r²SCAN with semicore states predicts that an In atom (bonded to 6 O at 2.07 to 2.31 Å) in amorphous In-Ga oxide (In:Ga = 2:1) (defect-free, quenched sample 4) (remark: such values missed their lab check, which had only other elements; a learned potential made the glass) has a C_Q (e²qQ/h) of ¹¹⁵In of 174 MHz. G₀W₀@r²SCAN + r²SCAN relaxation energies gives C on Y's site in rhombohedral YOF (R-3m) (remark: an unsure finite-size correction; the carriers may be the host's own; a charge may not be stable; the host's gap may be too narrow; not converged with the cell's size; not checked against measurements) a transition level ε(4-/5-) measured from the VBM of 6.85 eV. HISS gives the point defect As_Al in wurtzite aluminium nitride (P63mc, #186) (spin-polarized, total moment 0 μB at charge state 0 and 1 μB at charge state -1) (remark: one charge is never the lowest (negative U); the carrier changes its orbital on the way; such barriers missed their lab check, and real ones can be far lower) a Marcus barrier for conduction-band electron capture by the 0 charge state of 0.01 eV and a Marcus hole-capture barrier, q = -1 of 1.76 eV. LAK with a full core hole on r²SCAN geometries gives an O atom (neighbours Ga at 1.84 Å (which has 4 O), Ga at 1.88 Å (3 O), Zn at 1.94 Å (4 O); 2.94 Å from the defect) at an O vacancy (charge 0; the missing O was bonded to 3 Ga; nearest metals Ga at 1.4 Å, Ga at 1.9 Å, Ga at 2.7 Å, Zn at 3.2 Å and Ga at 3.5 Å) in amorphous Ga-Zn oxide (Ga:Zn = 2:1) (1 eV broadening, energy scale calibrated to ZnO's measured peak) (remark: not checked against measurements; a learned potential made the glass) an absolute height of the 1st of 2 peaks in the oxygen K-edge absorption spectrum of 1.09 Mb and a σ_abs at O K-edge peak 2 of 2 of 0.38 Mb. PBEsol on r²SCAN geometries gives Sb diffusion by exchange with a vacancy in columbium carbide (NbC) (Fm-3m, #225) (replacing niobium, with a niobium-site vacancy as its partner) (remark: the same calculation in r2SCAN missed its lab check; the ideal crystal is unstable in this method) a diffusion activation energy at constant vacancy concentration of 4.99 eV. hybrid DFT (HSE06) gives Sn on Si's site next to interstitial F in diamond cubic Si (Fd-3m) (net spin 0 μB at charge +1 and 1 μB at charge 0, in a metastable form at charge +1) (remark: it has rearranged away from the named sites; one charge is never the lowest (negative U); the pair isn't bound at some charges) a transition level ε(+/0) measured from the VBM of 0.98 eV and a transition level ε(+/0) measured down from the CBM of 0.16 eV. HISS predicts that the point defect Sb_Y in bixbyite yttrium sesquioxide (Y site in a shell of 6 O, mean radius 2.28 Å, charge states +2 and +1 with net moments of 0 μB and 1 μB respectively) (remark: one charge is never the lowest (negative U); such values missed their lab check) has an emission FWHM at 0 K for electron capture in charge state +2 of 0.46 eV. HISS predicts that the point defect Na_C in diamond (carbon) (total spin moment of 0 μB in the +1 charge state and 1 μB in the 0 charge state, with a metastable structure in the 0 charge state) (remark: the spin is unsure; may be a broken-symmetry spin state; such values missed their lab check) has a Franck–Condon shift dFC in charge state +1, from the geometry of charge state 0 of 0.33 eV, a Huang–Rhys factor S for relaxation in charge state +1 from the geometry of charge state 0 of 9.6, a ħΩ (charge +1, +1/0 configuration coordinate) of 34 meV, a Franck–Condon shift dFC in charge state 0, from the geometry of charge state +1 of 0.24 eV, a Huang–Rhys factor S for relaxation in charge state 0 from the geometry of charge state +1 of 6.9 and a ħΩ (charge 0, +1/0 configuration coordinate) of 35 meV. LAK on r²SCAN geometries predicts that AlP (space group F-43m) doped with 7.6×10²⁰ cm⁻³ Si occupying 3.12% of the P sublattice (ordered neutral dopants, r2SCAN lattice parameters of the pristine host, site symmetry -43m, spin-orbit coupling neglected) (remark: not checked against measurements; another form is close in energy, and other methods may prefer it; its carriers are neither clearly free nor bound; the valence band edge is ill-defined) has a calculated band center of the minority-spin Si p states within the gap relative to E_VBM of 0.10 eV, a calculated bottom of the minority-spin Si p level in the gap above the valence band edge of -0.01 eV, a calculated highest energy of the minority-spin Si p-like gap state above the top of the valence band of 0.22 eV, an occupation of the Si p level in the gap, minority spin of 98 % and a Si-projected weight of the minority-spin Si p level within the bandgap of 26 %. r²SCAN+rVV10 gives VN(100), bare before modification, with each of 1.5 N per nm² replaced by 3 Cl (surface unit cell of 0.67 nm²) (remark: its electronic state is in doubt) an average Bader charge, before surface modification, on surface V atoms that receive 1 added Cl of 1.70 e, a mean net atomic charge (Bader) after modification, surface V with 1 added Cl neighbors of 1.70 e, a pre-modification average V–N back-bond distance (bonds that remain unbroken) at surface V sites that bind 1 added Cl of 2.035 Å and a mean bond distance from surface V carrying 1 added Cl to its back-bonded N neighbours, intact bonds, after modification of 2.067 Å. r²SCAN with semicore states gives a Ga atom (bonded to 4 O at 1.79 to 1.87 Å) in amorphous gallium zinc oxide with an atomic Ga:Zn ratio of 5:1 (sample 7, generated by quenching, no defect introduced) (remark: such values missed their lab check; a learned potential made the glass) a C_Q (e²qQ/h) of ⁷¹Ga of -18.2 MHz. r²SCAN+rVV10 predicts that the reaction O-H* + GaMe2Cl → O-GaMeCl* + CH4 (first ligand exchange) on hydroxyl-covered β-Ga2O3(010) surface bearing 5.8 terminal and 5.8 bridging OH groups nm⁻² (surface cell area 1.37 nm²) (remark: not checked against measurements) has an E_ads of the unreacted molecule (negative = bound) of -1.64 eV, a reaction energy from separated reactants to separated products of -1.57 eV, a reaction energy from separated reactants to separated products, best site found of -2.45 eV, an energy change from separated reactants to products still adsorbed on the surface of -1.70 eV and a desorption energy of the gas-phase product of 0.13 eV.